Computed values

With HSE06 with spin–orbit coupling, we obtain for electrons in orthorhombic SrGa2Se4 (space group Cccm, orthorhombic) a Seebeck coefficient S at T = 900 K and doping concentration 1e+18 cm⁻³ of -535 μV/K, a Seebeck coefficient S at T = 900 K and doping concentration 1e+19 cm⁻³ of -341 μV/K, a Seebeck coefficient S at T = 900 K and doping concentration 1e+20 cm⁻³ of -177 μV/K and a Seebeck coefficient S at T = 900 K and doping concentration 1e+21 cm⁻³ of -73 μV/K. Calculations on electrons in orthorhombic Ga4SnO7 (space group Pmn21, orthorhombic) with r²SCAN with spin–orbit coupling yield a Seebeck coefficient S at T = 900 K and doping concentration 1e+18 cm⁻³ of -615 μV/K, a Seebeck coefficient S at T = 900 K and doping concentration 1e+19 cm⁻³ of -417 μV/K, a Seebeck coefficient S at T = 900 K and doping concentration 1e+20 cm⁻³ of -227 μV/K and a Seebeck coefficient S at T = 900 K and doping concentration 1e+21 cm⁻³ of -87 μV/K.